Calculated properties

r2SCAN+rVV10 run on Sn2P2Se6 (Pc) finished: shear modulus μ = 13.6 GPa, modulus of elasticity = 33.8 GPa, Poisson's ratio σ = 0.24, density = 4.90 g/cm³, bulk modulus −V(∂P/∂V) = 21.0 GPa, universal elastic anisotropy index = 0.80; vs measured: Sn2P2Se6 (phase not stated): density 4.99 g/cm³ (monoclinic)
DFT (r2SCAN) run on VNiZn2 (P4mm) finished: R at λ = 450 nm = 56 %, R at λ = 550 nm = 58 %, R at λ = 633 nm = 53 %, R at λ = 650 nm = 54 %
r2SCAN+rVV10 run on C14H10ClN3S (P-1) finished: number of 2p electrons per carbon atom in filled states = 2.7, occupied C 2p band center relative to the valence band maximum = -4.99 eV, number of 1s electrons per hydrogen atom in filled states = 0.7, occupied H 1s band center relative to the valence band maximum = -6.01 eV, number of 2p electrons per nitrogen atom in filled states = 3.3, occupied N 2p band center relative to the valence band maximum = -5.85 eV
hybrid DFT (HSE06) run on La2USe5 (Pnma) finished: calculated energy gap = 1.5 eV